When a neutral Hf vacancy (site 2 of 4) in Hf7C3 (space group R-3m) (30-atom cell, Hf-rich) is calculated with HSE06 (remark: doubtful: it includes the strain energy of another functional's geometry), the formation energy is 8.22 eV.
When a V$_\text{Y}^{×}$ center in a sheet of YHBrI (36-atom supercell, referenced to the pure elements) is calculated with r2SCAN, the formation energy is 9.88 eV.
We ran PBEsol on a Co$_\text{Ni}^{×}$ center in MgCoNi$_{2}$C (space group P4/mmm) (30-atom supercell, referenced to the pure elements) and found that its formation energy is 0.14 eV.
When a V$_\text{C}^{×}$ center (next to 1 Hf and 5 Ti) in HfTi$_{4}$C$_{5}$ (space group I4/m) (40-atom supercell, referenced to the pure elements) is calculated with TM (remark: doubtful: it includes the strain energy of another functional's geometry), the formation energy is 0.86 eV.
We ran HSE06 on a V$_\text{Pt}^{×}$ center (next to 2 Mg, 8 Pt and 2 Sn) in MgPt$_{6}$Sn (space group P4/mmm) (32-atom supercell, referenced to the pure elements) (remark: doubtful: it includes the strain energy of another functional's geometry) and found that its formation energy is 1.51 eV.
We ran r2SCAN+D3(BJ)-ATM on a Se$_\text{S}^{×}$ center (site 1 of 5) in Zn$_{7}$S$_{5}$SeTe (space group R3m) (42-atom supercell, referenced to the pure elements) (remark: doubtful: it includes the strain energy of another functional's geometry) and found that its formation energy is 0.32 eV.
We ran PBEsol on a neutral O vacancy (next to 1 Ge and 2 Sn) in SnGeO4 (space group C2/m) (36-atom cell, from the pure elements) and found that its formation energy is 4.08 eV.
When a Ti$_\text{i}^{×}$ center in Ti$_{8}$CO$_{4}$ (space group P-4m2) (26-atom supercell, referenced to the pure elements) is calculated with MS-PBEl (remark: doubtful: it includes the strain energy of another functional's geometry), the formation energy is 5.86 eV.
When a neutral Ag-on-Mg antisite in MgY2Ag5 (space group I4/mmm) (32-atom cell, from the pure elements) is calculated with PBEsol, the formation energy is 0.37 eV.
When a Ni$_\text{P}^{×}$ center in Ba$_{2}$NiP (space group R3m) (28-atom supercell, referenced to the pure elements) is calculated with BEEF-vdW (remark: doubtful: it includes the strain energy of another functional's geometry), the formation energy is 2.38 eV.
We ran PET-OMAD-S (machine-learned potential) on a neutral Pt interstitial in Mg3Pt3Al2 (space group P63/mcm) (32-atom cell, from the pure elements) and found that its formation energy is 0.34 eV.
When a Be$_\text{i}^{×}$ center in BeZn$_{5}$S$_{3}$Se$_{3}$ (space group Cm) (36-atom supercell, referenced to the pure elements) is calculated with PBEsol (remark: doubtful: it relaxed to a cell whose proportions differ from the given one's by over 8%), the formation energy is 2.96 eV.
When a V$_\text{Mn}^{×}$ center (site 3 of 4) in Mn$_{7}$InN$_{2}$ (space group P4/mmm) (40-atom supercell, referenced to the pure elements) is calculated with PBEsol (remark: doubtful), the formation energy is 2.22 eV.
We ran r2SCAN+D3(BJ) on a Se$_\text{Zr}^{×}$ center in Hf$_{2}$ZrSe$_{2}$Te$_{4}$ (space group P3m1) (36-atom supercell, referenced to the pure elements) and found that its formation energy is 4.46 eV.
We ran TM on a V$_\text{Hf}^{×}$ center in HfTi$_{3}$C$_{2}$ (space group P-3m1) (36-atom supercell, referenced to the pure elements) (remark: doubtful: it includes the strain energy of another functional's geometry) and found that its formation energy is 5.24 eV.
We ran rev-vdW-DF2 on a V$_\text{Sn}^{×}$ center in Sr$_{3}$Au$_{2}$Sn$_{2}$ (space group C2/m) (28-atom supercell, referenced to the pure elements) (remark: doubtful: it includes the strain energy of another functional's geometry) and found that its formation energy is 1.42 eV.